Calculated properties

## Cs6Rb3Al3H4F14 (Immm, No. 71)
DFT (r2SCAN) results
magnetic moment per atom: 0.0 Bohr magnetons per atom

## LiNi15Si6Te6 (P-31m, No. 162)
DFT (r2SCAN) results
magnetic moment per atom: 0.0 Bohr magnetons per atom

## Li4GaAl3O8 (P1, No. 1)
DFT (r2SCAN) results
magnetic moment per atom: 0.0 Bohr magnetons per atom

## Na2USiO6 (P-1, No. 2)
DFT (r2SCAN) results
magnetic moment per atom: 0.0 Bohr magnetons per atom